DFT results

SrTa<sub>2</sub>O<sub>6</sub> (strontium metatantalate) [C2/m] was studied in r²SCAN, where its rms displacement at 298 K (Sr, a) equals 0.114 Å, its rms displacement at 298 K (Sr, b) equals 0.078 Å, its rms displacement at 298 K (Sr, c) equals 0.084 Å, its rms displacement at 298 K (Ta, a) equals 0.064 Å, its rms displacement at 298 K (Ta, b) equals 0.057 Å and its rms displacement at 298 K (Ta, c) equals 0.069 Å.
Ba<sub>3</sub>MgSb<sub>2</sub>O<sub>9</sub> [P-3m1] was studied in r²SCAN, where its rms displacement at 298 K (O, c) equals 0.084 Å and its rms displacement at 298 K (O, perpendicular to c) equals 0.083 Å.
Within r²SCAN, Hf2ZrNi4Bi2Sb2 [I-42m] is found to have a rms displacement at 298 K (Bi, c) of 0.062 Å, a rms displacement at 298 K (Bi, perpendicular to c) of 0.079 Å, a rms displacement at 298 K (Sb, c) of 0.076 Å and a rms displacement at 298 K (Sb, perpendicular to c) of 0.063 Å.
the barium nickel tin oxide BaNi<sub>2</sub>Sn<sub>2</sub>O<sub>7</sub> [I4/mmm] was studied in r²SCAN+U, where its rms displacement at 298 K (Ba, c) equals 0.094 Å, its rms displacement at 298 K (Ba, perpendicular to c) equals 0.073 Å, its rms displacement at 298 K (Ni, c) equals 0.067 Å, its rms displacement at 298 K (Ni, perpendicular to c) equals 0.060 Å, its rms displacement at 298 K (Sn, c) equals 0.050 Å and its rms displacement at 298 K (Sn, perpendicular to c) equals 0.053 Å.
Al<sub>2</sub>SnO<sub>4</sub>F<sub>2</sub> [Pnma] was studied in r²SCAN, where its rms displacement at 298 K (O, a) equals 0.076 Å, its rms displacement at 298 K (O, b) equals 0.070 Å, its rms displacement at 298 K (O, c) equals 0.080 Å, its rms displacement at 298 K (F, a) equals 0.089 Å, its rms displacement at 298 K (F, b) equals 0.088 Å and its rms displacement at 298 K (F, c) equals 0.093 Å.
MnHfSnO6 [P42nm] was studied in r²SCAN+U, where its rms displacement at 298 K (O, c) equals 0.064 Å and its rms displacement at 298 K (O, perpendicular to c) equals 0.076 Å.
Rb<sub>3</sub>Sn<sub>2</sub>(SO<sub>4</sub>)<sub>2</sub>Cl<sub>3</sub> [C2/m] was studied in r²SCAN, where its rms displacement at 298 K (S, a) equals 0.139 Å, its rms displacement at 298 K (S, b) equals 0.114 Å, its rms displacement at 298 K (S, c) equals 0.126 Å, its rms displacement at 298 K (Cl, a) equals 0.231 Å, its rms displacement at 298 K (Cl, b) equals 0.177 Å and its rms displacement at 298 K (Cl, c) equals 0.168 Å.
CrMoSiO<sub>6</sub> [P4<sub>2</sub>nm] was studied in r²SCAN+U, where its rms displacement at 298 K (O, c) equals 0.058 Å and its rms displacement at 298 K (O, perpendicular to c) equals 0.064 Å.
Within r²SCAN+U, Ba<sub>3</sub>NiSb<sub>2</sub>O<sub>9</sub> [P6<sub>3</sub>/mmc] is found to have a rms displacement at 298 K (Ba, c) of 0.091 Å, a rms displacement at 298 K (Ba, perpendicular to c) of 0.081 Å, a rms displacement at 298 K (Ni, c) of 0.068 Å, a rms displacement at 298 K (Ni, perpendicular to c) of 0.070 Å, a rms displacement at 298 K (Sb, c) of 0.057 Å and a rms displacement at 298 K (Sb, perpendicular to c) of 0.061 Å.
Within r²SCAN+U, Bi2FeSnO6 [P21/c] is found to have a rms displacement at 298 K (Sn, a) of 0.065 Å, a rms displacement at 298 K (Sn, b) of 0.065 Å, a rms displacement at 298 K (Sn, c) of 0.063 Å, a rms displacement at 298 K (O, a) of 0.090 Å, a rms displacement at 298 K (O, b) of 0.094 Å and a rms displacement at 298 K (O, c) of 0.094 Å.
Within r²SCAN, LiSbO<sub>3</sub> (lithium antimonate) [Pnna] is found to have a rms displacement at 298 K (O, a) of 0.072 Å, a rms displacement at 298 K (O, b) of 0.083 Å and a rms displacement at 298 K (O, c) of 0.080 Å.
Within r²SCAN+U, VO<sub>2</sub> (vanadium dioxide) [P-1] is found to have a rms displacement at 298 K (V, a) of 0.067 Å, a rms displacement at 298 K (V, b) of 0.068 Å, a rms displacement at 298 K (V, c) of 0.067 Å, a rms displacement at 298 K (O, a) of 0.082 Å, a rms displacement at 298 K (O, b) of 0.082 Å and a rms displacement at 298 K (O, c) of 0.083 Å.
Within r²SCAN, IrPTe [Pbca] is found to have a rms displacement at 298 K (Te, a) of 0.056 Å, a rms displacement at 298 K (Te, b) of 0.056 Å and a rms displacement at 298 K (Te, c) of 0.058 Å.
Sr<sub>3</sub>Al<sub>3</sub>Ge<sub>2</sub>SbO<sub>14</sub> [P321] was studied in r²SCAN, where its rms displacement at 298 K (Sb, c) equals 0.056 Å, its rms displacement at 298 K (Sb, perpendicular to c) equals 0.067 Å, its rms displacement at 298 K (O, c) equals 0.086 Å and its rms displacement at 298 K (O, perpendicular to c) equals 0.097 Å.
Within r²SCAN, SrHg2O2Cl2 [P21/c] is found to have a rms displacement at 298 K (Sr, a) of 0.109 Å, a rms displacement at 298 K (Sr, b) of 0.103 Å, a rms displacement at 298 K (Sr, c) of 0.119 Å, a rms displacement at 298 K (Hg, a) of 0.112 Å, a rms displacement at 298 K (Hg, b) of 0.114 Å and a rms displacement at 298 K (Hg, c) of 0.111 Å.
Within r²SCAN+rVV10, the copper manganese indium selenide CuMn<sub>2</sub>InSe<sub>4</sub> [I-42m] is found to have a rms displacement at 298 K (Cu, c) of 0.148 Å, a rms displacement at 298 K (Cu, perpendicular to c) of 0.145 Å, a rms displacement at 298 K (Mn, c) of 0.122 Å, a rms displacement at 298 K (Mn, perpendicular to c) of 0.131 Å, a rms displacement at 298 K (In, c) of 0.121 Å and a rms displacement at 298 K (In, perpendicular to c) of 0.120 Å.
beta-gallium oxide was studied in r²SCAN, where its rms displacement at 298 K (Ga, a) equals 0.065 Å, its rms displacement at 298 K (Ga, b) equals 0.060 Å, its rms displacement at 298 K (Ga, c) equals 0.064 Å, its rms displacement at 298 K (O, a) equals 0.074 Å, its rms displacement at 298 K (O, b) equals 0.068 Å and its rms displacement at 298 K (O, c) equals 0.074 Å.
Within r²SCAN+U, K<sub>2</sub>Mn(SO<sub>4</sub>)<sub>2</sub>·2H<sub>2</sub>O [P-1] is found to have a rms displacement at 298 K (H, a) of 0.195 Å, a rms displacement at 298 K (H, b) of 0.174 Å, a rms displacement at 298 K (H, c) of 0.190 Å, a rms displacement at 298 K (S, a) of 0.106 Å, a rms displacement at 298 K (S, b) of 0.114 Å and a rms displacement at 298 K (S, c) of 0.098 Å.
Within r²SCAN+U, the scandium chromium vanadium oxide ScCr<sub>2</sub>VO<sub>6</sub> [R3] is found to have a rms displacement at 298 K (O, c) of 0.070 Å and a rms displacement at 298 K (O, perpendicular to c) of 0.066 Å.
Within r²SCAN+U, Na2VOF4 [C2/c] is found to have a rms displacement at 298 K (Na, a) of 0.125 Å, a rms displacement at 298 K (Na, b) of 0.140 Å, a rms displacement at 298 K (Na, c) of 0.116 Å, a rms displacement at 298 K (V, a) of 0.094 Å, a rms displacement at 298 K (V, b) of 0.108 Å and a rms displacement at 298 K (V, c) of 0.089 Å.
the Ca-Pt-In compound CaPtIn [Pnma] was studied in r²SCAN, where its rms displacement at 298 K (In, a) equals 0.096 Å, its rms displacement at 298 K (In, b) equals 0.093 Å and its rms displacement at 298 K (In, c) equals 0.088 Å.
Ca4SbPO [I4mm] was studied in r²SCAN, where its rms displacement at 298 K (O, c) equals 0.108 Å and its rms displacement at 298 K (O, perpendicular to c) equals 0.077 Å.
SrVO3 [P21/m] was studied in r²SCAN+U, where its rms displacement at 298 K (Sr, a) equals 0.100 Å, its rms displacement at 298 K (Sr, b) equals 0.078 Å, its rms displacement at 298 K (Sr, c) equals 0.093 Å, its rms displacement at 298 K (V, a) equals 0.080 Å, its rms displacement at 298 K (V, b) equals 0.069 Å and its rms displacement at 298 K (V, c) equals 0.078 Å.
BiTiSbO<sub>6</sub> [P-31c] was studied in r²SCAN, where its rms displacement at 298 K (Bi, c) equals 0.085 Å, its rms displacement at 298 K (Bi, perpendicular to c) equals 0.092 Å, its rms displacement at 298 K (Ti, c) equals 0.096 Å, its rms displacement at 298 K (Ti, perpendicular to c) equals 0.066 Å, its rms displacement at 298 K (Sb, c) equals 0.073 Å and its rms displacement at 298 K (Sb, perpendicular to c) equals 0.059 Å.